| Compound | Symmetry | System | Functional | Remark | Result |
|---|---|---|---|---|---|
| tetragonal HfSiO4 | No. 141 | silicon monovacancy, charge -1, spin 1/2, about C1 symmetry, nucleus: Hf with 8 O at 1.95 to 2.36 Å, 4.26 Å from the atom with the most spin | HSE06 | the isotropic part lacks core polarization | ¹⁷⁷Hf principal hyperfine coupling constant (smallest in magnitude) 5.94 MHz; ¹⁷⁷Hf HFC principal value Aii (second largest in magnitude) 6.02 MHz; ¹⁷⁷Hf principal hyperfine coupling constant (largest in magnitude) 7.75 MHz |
| gaseous SiOI2 | - | name: diiodooxosilicon | ωB97M-V//ωB97X-D3(BJ) | - | weight of I-centered 5p orbitals in the relaxed anion's excess-electron orbital 34 %; weight of Si-centered 3s orbitals in the relaxed anion's excess-electron orbital 25 %; weight of Si-centered 3p orbitals in the relaxed anion's excess-electron orbital 20 %; weight of O-centered 2p orbitals in the relaxed anion's excess-electron orbital 15 %; added-electron orbital character not attributable to occupied free-atom shells (geometry-optimized anion) 5 %; root-mean-square radius of the excess electron's orbital at the optimized anion geometry 2.3 Å |